r2SCAN+SOC gives the Mg-Sc-Hf compound MgSc2Hf (space group R-3m) an E_form of 0.01 eV/atom.

GGA-PBEsol predicts that Pd6CuAg3Sb2 (palladium copper silver antimonide) (space group Cm) has an E_form of -0.23 eV/atom.

vdW-DF-cx gives Mo4W5Cr3V2Ta2 (space group I-42m) (remark: doubtful: it includes the strain energy of another functional's geometry) an E_form of -0.01 eV/atom.

TM gives TaNbN (tantalum niobium nitride) (space group P21/m) (remark: doubtful: it includes the strain energy of another functional's geometry) an E_form of -0.90 eV/atom.

GGA-PBEsol gives HgLi2SiSe4 (space group I-42m) an E_form of -0.71 eV/atom.

HSE predicts that PbAl2TiO6 (lead aluminum titanium oxide) (space group C2/c) has an E_form of -2.68 eV/atom.

HSE gives the La-Ag-Sn compound LaAg2Sn2 (space group I4/mmm) (remark: doubtful: it includes the strain energy of another functional's geometry) an E_form of -0.51 eV/atom.

GGA-PBEsol gives MgCd2S3 (magnesium cadmium sulfide) (space group P-3m1) an E_form of -0.85 eV/atom.

PBEsol+D3(BJ) predicts that Bi2SbAs5Te6 (space group Pm) (remark: doubtful: it includes the strain energy of another functional's geometry) has an E_form of 0.04 eV/atom.

GGA-PBEsol gives AgCuSi4P6 (space group Cm) an E_form of -0.18 eV/atom.

LDA predicts that rubidium pentafluoroantimonate (Rb2SbF5) (space group Cmcm) (remark: doubtful: it includes the strain energy of another functional's geometry) has an E_form of -2.72 eV/atom.

OFR2 gives MgLaSn (space group I4/mmm) (remark: doubtful: it includes the strain energy of another functional's geometry) an E_form of -0.68 eV/atom.

LDA gives B4TeSe3S4 (space group P1) an E_form of -0.16 eV/atom.

optB88-vdW gives Pb2Cs4Cl4IBr3 (space group Amm2) an E_form of -2.02 eV/atom.

MACE-MPA-0 (machine-learned potential) gives the Nb-Co compound Nb5Co (space group Cmmm) an E_form of -0.01 eV/atom.

BEEF-vdW predicts that SnAl4GeTe2 (space group I-4) has an E_form of -0.13 eV/atom.

MACE-MPA-0 (machine-learned potential) predicts that AlZrTaO6 (aluminum zirconium tantalum oxide) (space group P42nm) has an E_form of -3.20 eV/atom.

mBEEF predicts that the Ta-Cr-Fe-Ru compound Ta2CrFeRu2 (space group C2/m) (remark: doubtful: it includes the strain energy of another functional's geometry) has an E_form of -0.11 eV/atom.

HSE predicts that Ga3In4As4Sb3 (space group R3m) has an E_form of -0.27 eV/atom.

GGA-PBEsol predicts that YTiGe (yttrium titanium germanide) (space group I4/mmm) has an E_form of -0.73 eV/atom.

MACE-MPA-0 (machine-learned potential) gives Zr3Ti3NbN7 (zirconium titanium niobium nitride) (space group R3m) an E_form of -1.62 eV/atom.

HSE predicts that the V-Pd-Cu compound VPd6Cu2 (space group C2/m) (remark: doubtful: it includes the strain energy of another functional's geometry) has an E_form of -0.20 eV/atom.

HSE predicts that the Ag-Cu compound AgCu9 (space group C2/m) (remark: doubtful: it includes the strain energy of another functional's geometry) has an E_form of 0.04 eV/atom.

PET-MAD-S 1.6 (machine-learned potential) predicts that RaMg2S3 (radium magnesium sulfide) (space group Immm) has an E_form of -1.92 eV/atom.

rVV10 predicts that CoNiB2 (space group C2/m) (remark: doubtful: it includes the strain energy of another functional's geometry) has an E_form of -0.24 eV/atom.

LDA gives zinc metagermanate ilmenite (remark: doubtful: it includes the strain energy of another functional's geometry) an E_form of -1.93 eV/atom.

r²SCAN gives BaZnSe2 (space group P42/m) an E_form of -1.49 eV/atom.

GGA-PBEsol gives the Au-Cu-Zn compound Au2CuZn4 (space group R-3m) an E_form of -0.15 eV/atom.

HSE gives Mg2AgInS4 (space group I-42m) (remark: doubtful: it includes the strain energy of another functional's geometry) an E_form of -1.05 eV/atom.

MS-PBEl gives In2AgTe3I (space group Cm) (remark: doubtful: it includes the strain energy of another functional's geometry) an E_form of -0.33 eV/atom.

SevenNet-0 (machine-learned potential) predicts that the Ru-Ir-Cu-Al compound RuIr2Cu2Al4 (space group I-4m2) has an E_form of -0.04 eV/atom.

N12 gives LiScTi2O6 (space group Pmc21) (remark: doubtful: it includes the strain energy of another functional's geometry) an E_form of -2.99 eV/atom.